* Ru(0001) with a quarter monolayer of atomic oxygen adsorbed at hcp hollows in a (2×2) arrangement, C atom (bonded to H, 2 C and Ru; one of 4 alike) of intact adsorbed tricarbonyl(1,3-cyclohexadiene)ruthenium, θ = 0.99 nm⁻²: r2SCAN ΔSCF on r2SCAN+rVV10 geometries (remark: its lab check passed, but had no case like this) C 1s core-level binding energy relative to EF (calibrated against one experimental peak) 283.91 eV
* amorphous SiO2 with 4.1 F per nm², C atom (in C4H12HfO4; bonded to 3 H and O; C-O 1.40 Å; one of 3 alike) of reacted Hf(OMe)4 (split into C3H9HfO3 (on O) and CH3O (on Si)), coverage 0.69 per nm²: PBEsol ΔSCF on r2SCAN+rVV10 geometries (remark: its lab check passed, but had no case like this; one small patch, and a learned potential made the glass; the surface is metastable, as it has a lower form; other products may be lower) carbon 1s ionisation energy referred to the adsorbate-free surface's vacuum level after calibration against a single measured line 291.84 eV
* pristine p(2×2)-reconstructed Si(100) with buckled dimers, C atom (bonded to O, and to Si of the surface) of intact adsorbed CO, θ = 0.85 nm⁻²: r2SCAN ΔSCF on r2SCAN+rVV10 geometries (remark: less sure, as electrons probably drifted into a level that the hole pulls down) carbon 1s ionisation energy referred to the adsorbate-free surface's vacuum level after calibration against a single measured line 291.80 eV
* amorphous InGaZnO4 with 6.9 OH per nm², C atom (in C10H31N5Ta; bonded to 3 H and N; one of 10 alike) of reacted Ta(NMe2)5 (turned into C10H31N5Ta (with H from the slab, on Ga and O)), coverage 0.86 per nm²: r2SCAN ΔSCF on r2SCAN+rVV10 geometries (remark: its lab check passed, but had no case like this; one small patch, and a learned potential made the glass; the surface is metastable, as it has a lower form; other products may be lower) carbon 1s ionisation energy referred to the adsorbate-free surface's vacuum level after calibration against a single measured line 290.63 eV
* clean α-Al2O3(0001) slab, C atom (bonded to 2 C and N) of intact adsorbed aniline, θ = 0.73 nm⁻²: HSE06 ΔSCF on r2SCAN+rVV10 geometries carbon 1s ionisation energy referred to the adsorbate-free surface's vacuum level after calibration against a single measured line 292.06 eV
* hydroxylated monoclinic HfO2(-111), with 2.3 terminal OH and 2.3 bridging OH per nm², C atom (bonded to 2 H, C and P) of intact adsorbed BuPO3H2, coverage 0.76 per nm²: r2SCAN ΔSCF on r2SCAN+rVV10 geometries (remark: its lab check passed, but had no case like this; at best metastable, as a reacted form is lower) carbon 1s ionisation energy referred to the adsorbate-free surface's vacuum level after calibration against a single measured line 290.20 eV
* bare Mo(110) slab, C atom (bonded to 2 C and N, and to Mo of the surface) of intact adsorbed aniline, θ = 0.89 nm⁻²: RPBE ΔSCF on r2SCAN+rVV10 geometries (remark: its lab check passed, but had no case like this) C 1s core-level binding energy relative to EF (calibrated against one experimental peak) 285.79 eV
* (0001)-oriented β-Si3N4 with surface concentrations of 6.0 × 10¹⁴ NH2/cm² and 6.0 × 10¹⁴ NH/cm², C atom (in C7H14HfN3; bonded to H, 2 C and Hf; one of 5 alike) of the adsorbed product of the step N-Hf(C5H5)(NMe2)2* + N2H4 → N-Hf(C5H5)(NMe2)(NHNH2)* + HNMe2 (earlier: HfCp(NMe2)3 binds at N-H and loses NMe2 as HNMe2), θ = 0.67 nm⁻²: r2SCAN ΔSCF on r2SCAN+rVV10 geometries (remark: its lab check passed, but had no case like this; the product may have lower forms) carbon 1s ionisation energy referred to the adsorbate-free surface's vacuum level after calibration against a single measured line 289.03 eV
* bare Ir(111) slab, C atom (in CH3; bonded to 3 H, and to Ir of the surface) of reacted AlHMe2 (split into CH3Al (on Ir), H (on Ir) and CH3 (on Ir)), θ = 0.98 nm⁻²: PBEsol ΔSCF on r2SCAN+rVV10 geometries (remark: its lab check passed, but had no case like this; other products may be lower) C 1s core-level binding energy relative to EF (calibrated against one experimental peak) 282.83 eV